Computed values

Calculations on C₂H₅ClN₆PbS (space group P2₁/c, monoclinic) with r2SCAN+rVV10 yield a ΔH_f of -0.13 eV per atom. Calculations on In4 Mn1 Rh5 (space group P4/mmm, tetragonal) with r2SCAN yield a ΔH_f of -0.52 eV per atom. With r2SCAN+U, we obtain for CrVO3 (space group R-3) a ΔH_f of -2.44 eV per atom. Calculations on C₈H₁₂BrNO₃ (space group P1, triclinic) with r2SCAN+rVV10 yield a ΔH_f of -0.23 eV per atom. With r2SCAN+rVV10, we obtain for Ba1 S5 Th2 (space group P2₁/c, monoclinic) a ΔH_f of -2.42 eV per atom. Calculations on Cu1 Y2 Zn3 (space group Pmm2, orthorhombic) with r2SCAN yield a ΔH_f of -0.38 eV per atom. With r2SCAN, we obtain for In1 S2 Se3 Y6 (space group C2/m, monoclinic) a ΔH_f of -1.83 eV per atom. Calculations on Al4 Mg1 Ni1 O8 (space group R3m, rhombohedral) with r2SCAN+U yield a ΔH_f of -3.03 eV per atom.